First-principles data

Q: What does DFT (PBEsol) give for antipolar orthorhombic (Pbca) ZrO2 with La on 6.25% of the cation sites and V on 6.25% of the cation sites (stress-free, one quasi-random Zr28La2V2O64 cell) (remark: not checked against measurements)?
A: The energy relative to the monoclinic phase is 41.9 meV per formula unit.